Q: What does PBEsol ΔSCF on r²SCAN+rVV10 geometries give for a surface Al atom (bonded to 3 O, and to C of the adsorbate; 0.3 Å above the adsorbate-free surface's top heavy atom) beside intact adsorbed BMe3 on bare α-Al2O3(0001) (coverage 0.73 per nm²) (remark: its lab check passed, but had no case like this; its calibration, in a metal, may not carry over)?
A: The binding energy Eb of the aluminum 2p3/2 level with respect to the vacuum level of the surface without adsorbates (calibrated to one measured line) is 78.89 eV.

Task: estimate the HSE06 ΔSCF on r²SCAN+rVV10 geometries result for a surface Al atom (bonded to 3 N, and to O of the adsorbate; level with the adsorbate-free surface's top heavy atom; one of 5 alike) beside reacted W(CO)6 (split into C6O5W (on Al and N) and O (on Al)) on bare, unpassivated (10-10) AlN (coverage 1.08 per nm²) (remark: its lab check passed, but had no case like this; its calibration, in a metal, may not carry over; other products may be lower).
Answer: binding energy Eb of the aluminum 2p3/2 level with respect to the vacuum level of the surface without adsorbates (calibrated to one measured line) 78.03 eV

Task: estimate the r²SCAN ΔSCF on r²SCAN+rVV10 geometries result for a surface Al atom (bonded to 7 Al, and to C of the adsorbate; 0.2 Å above the adsorbate-free surface's top heavy atom) beside the adsorbed product of the step OMe* → H2C=O* + H* (earlier: OMe is adsorbed alone) on bare Al(111) (coverage 0.91 per nm²) (remark: its lab check passed, but had no case like this; the product may have lower forms).
Answer: BE(Al 2p3/2) relative to the Fermi edge with single-line experimental calibration 72.69 eV, XPS chemical shift of Al 2p3/2 from the substrate component 0.03 eV, initial-state contribution to the Al 2p3/2 core-level shift relative to the substrate peak -0.09 eV and final-state contribution to the Al 2p3/2 core-level shift relative to the substrate peak 0.12 eV